DFT (PBEsol) gives the (100) surface of UPTe (I4/mmm) (4.0 Å film) a magnetic moment of 0.79 μB per atom.